orthorhombic Ga1 Se8 Ti2 V2(110) (space group Imm2), terminated by 4 Se, with TiV beneath, from the bulk band edges / HSE06 / ionization energy: 6.0 eV
rhombohedral Al1 As1 Ga1 P1(01-18) (space group R3m), Al1 As1 Ga1 P1-terminated, with Al1 As1 Ga1 P1 beneath, from the bulk band edges / r2SCAN / ionization energy: 5.5 eV
BaMg2F6 (space group P4/mmm), (112) surface, ending in Mg over 2 F, from the bulk band edges / HSE06 / ionization energy: 9.6 eV
monoclinic La2 O11 Ti4(100) (space group C2/c), O-terminated, with La beneath, from the bulk band edges / HSE06 / ionization energy: 7.3 eV
triclinic Ca1 Cu1 O8 P2 Sr1(010) (space group P-1), terminated by O (out of SrO), with PO (out of CaPO2), O, CaO (out of CaPO2), O, Sr (out of SrO) and Cu beneath, from the bulk band edges / HSE06 / ionization energy: 10.4 eV
BaGe2P2 (space group P42mc), (001) surface, ending in half a plane of Ba over 2 Ge, from the bulk band edges / HSE06 / ionization energy: 4.1 eV
insoluble anhydrite (CaSO4), (100) slab, O-terminated, with CaSO2 beneath, from the bulk band edges / HSE06 / ionization energy: 8.9 eV
BaDy2PdO5 (space group P4/mbm), (001) surface, ending in half a plane of O over BaPd, from the bulk band edges / HSE06 (remark: 4f levels left out) / ionization energy: 6.4 eV
rhombohedral Ga1 O6 Sc3(21-34) (space group R-3), Sc2O3-terminated, with Sc2Ga2O6 beneath, from the bulk band edges / HSE06 / ionization energy: 7.1 eV
tetragonal In2 P1 Sb1(101) (space group I-42d), terminated by half a plane of Sb, with In beneath, from the bulk band edges / r2SCAN+rVV10 / ionization energy: 4.7 eV
δ′-SrSiO3 (space group P21/c), (10-2) surface, ending in O (out of SrO) over Sr (out of SrO) and Si, from the bulk band edges / r2SCAN / ionization energy: 5.6 eV
CsTbP4O12 (space group P21), (100) surface, ending in O over O and P, from the bulk band edges / r2SCAN (remark: 4f levels left out) / ionization energy: 8.5 eV
Cu2GaAlSe4 (space group I-4), (101) surface, ending in Cu over Se, Cu, Se and Ga, from the bulk band edges / HSE06 / ionization energy: 5.6 eV
orthorhombic Bi1 Ca1 O5 V1(010) (space group Pbca), Bi-terminated, with O beneath, from the bulk band edges / HSE06 / ionization energy: 6.4 eV
monoclinic Co1 Se4 V2(40-1) (space group C2/m), terminated by Co0.5Se0.5 (out of CoSe2), with half a plane of V, half a plane of Se, half a plane of Se, half a plane of V, Co0.5Se1.5 (out of CoSe2) and V beneath, from the bulk band edges / HSE06 / ionization energy: 5.0 eV
monoclinic As1 Cd1 Ge1 P1(001) (space group Cc), terminated by half a plane of AsP, with CdGe beneath, from the bulk band edges / HSE06 / ionization energy: 5.4 eV
monoclinic Cu6 S8 Se4 Sn3 Zn3(20-1) (space group Cm), Cu6Se4S2-terminated, with Zn3Sn3S6 beneath, from the bulk band edges / r2SCAN / ionization energy: 5.5 eV
monoclinic O6 Sn5(100) (space group P2_1/c), Sn-terminated, with O, O, Sn and O beneath, from the bulk band edges / HSE06 / ionization energy: 5.2 eV
CsHSi2O5 (space group Pnma), (001) surface, ending in half a plane of H over Cs, from the bulk band edges / r2SCAN / ionization energy: 5.8 eV
orthorhombic In1 O4 W1(111) (space group Cmmm), O-terminated, with O and InW beneath, from the bulk band edges / r2SCAN+U / ionization energy: 5.7 eV
orthorhombic B4 O7 Zn1(010) (space group Cmcm), O-terminated, with 2 B (out of B2O4), Zn, 4 O (out of B2O4) and 2 O beneath, from the bulk band edges / r2SCAN / ionization energy: 6.8 eV
rhombohedral Mg1 O6 Pt1 Sr3(10-11) (space group R-3c), O-terminated, with SrMg beneath, from the bulk band edges / r2SCAN / ionization energy: 4.0 eV
rhombohedral O3 Sc2(01-12) (space group R-3c), O-terminated, with Sc beneath, from the bulk band edges / r2SCAN / ionization energy: 6.0 eV
CdSb2 (space group Pna21), (110) surface, ending in Cd over CdSb2, from the bulk band edges / HSE06 / ionization energy: 4.7 eV
triclinic Cr1 Hg1 O6 Pb2(010) (space group P-1), O-terminated, with O and CrO beneath, from the bulk band edges / r2SCAN+rVV10 / ionization energy: 6.5 eV
cubic Al1 Li1 Si1(100) (space group F-43m), Si-terminated, with LiAl beneath, from the bulk band edges / HSE06 / ionization energy: 5.0 eV
trigonal F6 Nb1 Rb2(0001) (space group P-3m1), Rb-terminated, with 3 F beneath, from the bulk band edges / HSE06 / ionization energy: 4.0 eV
zinc blende GeSi(111), Ge-terminated, with Si beneath, from the bulk band edges / r2SCAN / ionization energy: 5.0 eV
Sr6Fe(CN2)2N3 (space group P21212), (010) surface, ending in half a plane of N over C, N, Sr, Sr, SrN, FeN, SrN, Sr, Sr, N, C, 2 N and C, from the bulk band edges / r2SCAN / ionization energy: 2.8 eV
orthorhombic Gd4 Ge1 O8(100) (space group Pnma), terminated by 2 O, with Gd and Ge beneath, from the bulk band edges / r2SCAN / ionization energy: 5.7 eV
Cs2Li3GaO4 (space group Ibam), (010) surface, ending in Li over Cs, from the bulk band edges / r2SCAN / ionization energy: 2.9 eV
Lu2Si2O7 (space group P21/c), (010) surface, ending in O over O and Lu, from the bulk band edges / r2SCAN / ionization energy: 7.6 eV